r2SCAN+rVV10 gives a shorted FeCAP made of (001)-oriented Pca21 ZrO2 and (111)-oriented, tantalum-terminated TaC electrodes (8 cation planes thick, rock-salt TaC strained to fit the film, abrupt single-domain model, polarization counted from cubic fluorite, planes counted from the interface that the polarization points away from) (remark: not checked against measurements) a density of states at the Fermi level in cation plane 1 of 0.19 per eV per cation, a density of states at the Fermi level in cation plane 2 of 0.012 per eV per cation, a density of states at the Fermi level in cation plane 3 of 0.00087 per eV per cation, a density of states at the Fermi level in cation plane 4 of 8.4e-05 per eV per cation, a density of states at the Fermi level in cation plane 5 of 4.6e-05 per eV per cation and a density of states at the Fermi level in cation plane 6 of 0.00061 per eV per cation.
ωB97M-V without VV10//ωB97X-D3(BJ) predicts that gaseous Ir(N2) (name: (dinitrogen)iridium) (remark: not checked against measurements) has a mean static electronic polarizability of 8.96 Å³.
HSE06 on r2SCAN geometries predicts that a Zn atom (bonded to 4 O at 1.95 to 2.12 Å) in non-crystalline In–Ga–Zn oxide with [In]:[Ga]:[Zn] = 5:1:6 (defect-free, quenched sample 2) (remark: such values missed their lab check; a learned potential made the glass) has a quadrupole coupling C_Q of ⁶⁷Zn of 23.4 MHz.
ωB97M-V//ωB97X-D3(BJ) gives gaseous RhCp(CO)(CNMe) (name: carbonyl(cyclopentadienyl)(methyl isocyanide)rhodium) a change in the cation's energy on relaxing from the neutral's geometry of -0.33 eV.